Simulation summary

NaTlNiF6 (space group #163) was studied in r2SCAN+U, where its calculated E_gap equals 2.85 eV.

Within r2SCAN+D4, Sc2GeCl2 (space group #166) is found to have a magnetic moment per atom of 0.00 μ_B/atom.

Within r²SCAN, a (151)-oriented surface of TiVB3 (space group #63) is found to have a workfunction of 4.22 eV.

Within r2SCAN, Reuss's bound at 300 K, BaSr2MgSi2O8 (space group #164) is found to have a bulk modulus in the Reuss approximation at T = 300 K from the r2SCAN meta-GGA of 103.5 GPa.